Computed values

crystal; space group; case; theory; plasma energy of the free electrons [eV]
InMgSr; Pnma, #62; -; r²SCAN, from the optical spectrum; 2.98
Zn2Pt2Ca; I4/mmm, #139; -; r²SCAN, from the optical spectrum; 5.51
BiLiSb; F-43m, #216; wavelength: 250, thickness: 10; r²SCAN, from the optical spectrum; 10.38
SnCd6Ta2C; R-3m, #166; wavelength: 532, thickness: 10; PBEsol, from the optical spectrum; 5.55